{"compound": "H-H bond scission in adsorbed H2 to give 2 H* on Ir(111) precovered by 7.8 Cl nm⁻²", "system": "1.03 nm² cell", "method": "RPBE//rev-vdW-DF2", "remark": "the search may have missed a lower arrangement of the layer; no saddle was found on the path", "top of the proposed energy profile, referenced to the adsorbed reactant [eV]": 0.18, "maximum energy along the proposed path relative to the separately adsorbed products [eV]": 0.29, "energy of the highest point on the proposed path relative to the gas-phase reactant [eV]": 0.26}
{"compound": "bare AlN(10-10)", "system": "reaction SiH4(g) → SiH3* + H* (dissociative adsorption; SiH3 goes to the Al atom and H to the N atom) at two top atoms that face each other across a trough (bare Al and bare N), 1.23 nm² cell", "method": "transition-state theory on RPBE//r2SCAN+rVV10", "remark": "r2SCAN+rVV10 missed its lab check on barriers", "log₁₀ of the rate of crossing the barrier from the gas, per free site, in s⁻¹, at p = 1 Torr and T = 1100 °C": 1.5, "log₁₀ of the rate of crossing the barrier from the gas, per free site, in s⁻¹, at p = 1 Torr and T = 1350 °C": 1.9, "log₁₀ of the rate of crossing the barrier from the gas, per free site, in s⁻¹, at p = 1 Torr and T = 1600 °C": 2.2}
{"compound": "HfZrO4", "space_group": "Pc, #7", "system": "yttrium–yttrium complex (Y_Zr–Y_Zr), an ordered alloy, in its lowest form at each charge", "method": "r2SCAN", "remark": "not checked against measurements", "relaxation volume of the defect with charge 0 [Å³]": 16.8, "dE_f/dε for biaxial strain in the (001) plane, tension positive, q = 0 [meV/%]": -257, "∂E_form/∂ε for [100] uniaxial loading with free lateral relaxation, tensile strain positive, charge 0 [meV/%]": 9}
{"compound": "β-Si3N4", "system": "vacancy–aluminum complex (V_N–Al_Si), on the N site with 3 Si neighbours at a mean 1.73 Å, net spin 0 μB at charge 0 and 1 μB at charge -1", "method": "HISS", "remark": "such values missed their lab check", "photon energy of vertical emission on electron capture at charge 0, if radiative [eV]": 1.23, "vertical excitation energy from the defect level to the CBM, initial charge state -1 [eV]": 3.65, "vertical PL energy, valence band hole captured by the defect at q = -1 [eV]": 2.98, "vertical hole photoionization energy of the defect in charge state 0 [eV]": 5.40}
{"compound": "zinc-blende GaAs", "system": "gallium–arsenic complex (Ga_As–As_Ga), charge -1, spin 1/2, about C3v symmetry, nucleus: As with 3 Ga at 2.46 Å and 1 As at 2.52 Å, with the most spin, mean of 3 alike", "method": "DD-PBE0 on HSE06 geometries", "remark": "this charge is never the stable one; the isotropic part lacks core polarization", "isotropic hyperfine coupling to arsenic-75 [MHz]": 236, "b(⁷⁵As) (anisotropic hf term, A∥ = a + 2b) [MHz]": 40.4}
{"compound": "bare α-Al2O3(0001)", "system": "surface O atom (bonded to 2 Al, and to Si of the adsorbate; 0.2 Å above the adsorbate-free surface's top heavy atom; one of 2 alike) beside the adsorbed product of the step SiCl3* → SiCl2* + Cl* (earlier: Si2Cl6 dissociates at its bond to SiCl3; SiCl3 = trichlorosilyl), coverage 0.73 per nm²", "method": "r2SCAN on r2SCAN+rVV10 geometries", "remark": "the product may have lower forms", "ground-state partial charge on O from Bader analysis [e]": -1.65, "Bader charge on O in the core-hole state, including the charge of the hole [e]": -0.96, "range of initial-state O 1s core-level shifts among like atoms (max − min) [eV]": 0.21}
{"compound": "SiH2Cl adsorbed on Si-terminated Mo3Si(110) precovered with 8.9 Cl per nm²", "system": "1.35 nm² cell", "method": "rev-vdW-DF2", "remark": "this method missed its lab check on clean surfaces", "formation energy relative to SiH4(g), HCl(g) and H2(g) [eV]": -0.07, "change in adsorption energy relative to the clean surface (positive = weaker binding) [eV]": 1.91}
{"compound": "Cu2Al3", "space_group": "P-3m1, #164", "system": "Cl at a vacancy of Cu near Cu on Al's site, replacing one 1a Al atom", "method": "RPBE", "remark": "not checked against measurements", "formation energy relative to that of off-center Cl on Al's site, at the 1a Al site [eV]": -0.29}
{"compound": "diamond-cubic Ge", "space_group": "Fd-3m, #227", "system": "sulfur-vacancy complex (V_Ge–S_Ge), net spin 1 μB at charge -1 and 0 μB at charge -2", "method": "DD-r2SCAN", "remark": "less sure for a partly filled level; depends on the cell's size; such values missed their lab check", "photon energy of vertical emission on electron capture at charge -1, if radiative [eV]": 0.20, "vertical excitation energy from the defect level to the CBM, initial charge state -2 [eV]": 0.31, "vertical PL energy, valence band hole captured by the defect at q = -2 [eV]": 0.39, "vertical hole photoionization energy of the defect in charge state -1 [eV]": 0.50}
{"compound": "hexagonal La2O3", "system": "strontium–hafnium complex (Sr_La–Hf_La), charge +1, spin 1/2, about C1 symmetry, nucleus: O with 1 Hf at 2.01 Å and 3 La at 2.52 to 2.81 Å, part of the defect, 2.42 Å from the atom with the most spin", "method": "DD-PBE0 on HSE06 geometries", "remark": "a lower, rearranged state exists", "isotropic part of the ¹⁷O hyperfine tensor [MHz]": -39.7, "uniaxial hyperfine constant b of the oxygen-17 nucleus (A∥ = a + 2b) [MHz]": -37.2, "quadrupolar coupling constant χ of oxygen-17 [MHz]": -3.73, "N↑ − N↓ in the atom's Voronoi cell [electrons]": 0.228}
{"compound": "C_O + H near the interface of amorphous HfO2 on amorphous InGa3Zn2O8", "system": "6.8 Å into the amorphous InGa3Zn2O8 from interface 2", "method": "HISS", "remark": "one site in one model; the glass itself may hold the carrier; the passivant doesn't stay bonded at the defect; includes a wider rearrangement of the stack; an unsure charge correction; the same calculation in HSE06 missed its lab check", "thermodynamic charge-state transition energy (+7/-1) measured from the valence band top of amorphous InGa3Zn2O8 [eV]": 3.35}
{"compound": "Zn5 cluster adsorbed on monolayer WS2", "system": "lowest flat-lying form", "method": "r2SCAN+rVV10", "minimum Zn–Zn distance within the cluster [Å]": 2.54, "min. distance to a surface sulfur atom [Å]": 2.98, "total Bader charge of the cluster [e]": 0.48, "net spin magnetization of the cluster by Hirshfeld partitioning [Bohr magnetons]": 0.0, "energy to detach the cluster from the support with its shape held frozen (positive if bound) [eV]": 1.53}
{"compound": "a-In–Ga–Zn–O with cation ratio In:Ga:Zn = 2:1:2", "system": "O atom (bonded to 1 Ga and 2 Zn; to 1 Ga and 3 Zn without the defect; 3.22 Å from the defect) at an O vacancy holding two H (charge +2; as one H on metal and a hydroxyl; the missing O was bonded to 1 In, 1 Ga and 1 Zn; nearest metals Ga at 1.7 Å, In at 2.3 Å, Zn at 2.4 Å, In at 3.3 Å and Zn at 3.4 Å)", "method": "LAK on r2SCAN geometries", "remark": "such values missed their lab check; a learned potential made the glass", "¹⁷O C_Q [MHz]": -4.12}
{"compound": "reaction of the OH⁻ anion with Si(OSiH3)(OH)2–OSiH3 (model compound for SiO2) that cleaves the Si–O linkage in water", "system": "no further explicit waters, etchant at 1 mol/L, associative path", "method": "ωB97M-V/SMD//B3LYP-D4", "remark": "this method missed its lab check; with so few waters the separated reactants lie too high, so the etchant seems too reactive", "ΔG of the reactant complex vs. separated reactants (25 °C) [kJ mol⁻¹]": -54.6, "G(TS1) − G(separated reactants) for Si–O bond formation with H transfer at 25 °C [kJ mol⁻¹]": 1.3, "G_rel of the intermediate (adduct, 25 °C, separated reactants as reference) [kJ mol⁻¹]": -51.7, "Gibbs free energy of TS2 (Si–O bond cleavage) relative to the separated reactants at 25 °C [kJ mol⁻¹]": -24.9, "Gibbs free energy change from the separated reactants to the product complex at 25 °C [kJ mol⁻¹]": -47.1}
{"compound": "a-In–Ga–Zn–O with cation ratio In:Ga:Zn = 3:2:1", "system": "O atom (bonded to 1 In and 2 Ga; 3.23 Å from the defect) at an O vacancy holding one H (charge -1; as H on metal; the missing O was bonded to 2 In, 1 Ga and 1 Zn; nearest metals Ga at 2.1 Å, In at 2.1 Å, Zn at 2.5 Å, In at 2.5 Å and In at 3.6 Å)", "method": "LAK on r2SCAN geometries", "remark": "such values missed their lab check; a learned potential made the glass; metals trap two of the electrons, and in HSE06 such forms are almost never as stable as charge +1; includes a lasting rearrangement of the glass; the sign means little, as η is near 1", "¹⁷O C_Q [MHz]": 3.54}
{"compound": "clean NiSi(010) (Pnma setting, b the shortest axis)", "system": "Cl atom (bonded to Si) of intact adsorbed SiCl2, coverage 0.89 per nm²", "method": "r2SCAN+rVV10", "remark": "the thin slab distorts; the surface is metastable, as it has a lower form; at best metastable, as a reacted form is lower", "d_Cl-Si [Å]": 2.06, "height above the topmost non-hydrogen atom of the adsorbate-free surface [Å]": 3.4}